Within r²SCAN-L, Rh4Sn3Pb5 (space group P-43m) is found to have a volume of 23.7 Å³ per atom.